Computed values

Crystal; Space group; Theory; Remark; Result
ordered Sr0.5Ca0.5TaO3; #123; PBEsol; doubtful: it includes the strain energy of another functional's geometry; formation energy from the elements -2.9 eV per atom
cesium cadmium chloride (Cs3CdCl5); #140; HSE06@PBE; -; calculated minimum direct band gap 5.004 eV
intermetallic AgAuSn8; #21; LDA; -; average volume per atom 24 A^3/atom
intermetallic CePd2Ga2; #129; PBEsol; doubtful: the average over energy may be far from the value at the Fermi level itself, and can even change the other way; DOS within ~0.2 eV of EF 1.624 states/eV per atom